| compound | symmetry | system | theory | remark | result |
|---|---|---|---|---|---|
| Cu1 Li1 Zn2 | Immm, orthorhombic | - | r2SCAN meta-GGA | - | density 6.557 g/cm³; mean distance to the nearest neighbour 2.546 Å; lattice constant a 4.142 Å; lattice constant b 4.145 Å; lattice constant c 5.937 Å; mean distance from the Li site to its 12 nearest neighbours 2.676 Å |
| Rh1 V1 | Pmma, orthorhombic | cell parameters taken from CrRh | SevenNet-l3i5 (machine-learned potential) | without LO-TO splitting | highest zone-center phonon frequency 252 cm-1 |
| B4 ZnO | - | [11-20] axis strained uniaxially by -1% | DFT (PBEsol) | - | energy relative to the unstrained cell 0.427 meV/atom; uniaxial stress, positive in tension -1.158 GPa |
| Fe1 O6 Os1 Sr1 | P312, trigonal | - | DFT (PBEsol) | doubtful | calculated band gap 0.00 eV |